DFT-PBE predicts that Sr2MnCoO6 (Fm-3m) has a total magnetic moment per atom of 0.6 Bohr magnetons per atom. DFT (LDA) gives MnCoAgSn (#216) (-0.8% axial strain in the [111] direction) a total magnetic moment per atom of 1.0 Bohr magnetons per atom. DFT (LDA) gives HgMnSSe (Cm) (+4.5% biaxial strain in the (001) plane) a total magnetic moment per atom of 0.0 Bohr magnetons per atom. DFT-PBE gives LaFe2Al10 (#63) a total magnetic moment per atom of 0.0 Bohr magnetons per atom. LDA (VWN) predicts that PtCo3SnS2 (R-3m) has a total magnetic moment per atom of 0.3 Bohr magnetons per atom. revPBE gives Mn3ZnN (#221) (remark: not the ground state) a total magnetic moment per atom of 0.9 Bohr magnetons per atom. DFT-PBEsol gives TiCoGe (#189) a total magnetic moment per atom of 0.0 Bohr magnetons per atom. DFT-PBE gives TaNiP (#62) a total magnetic moment per atom of 0.0 Bohr magnetons per atom.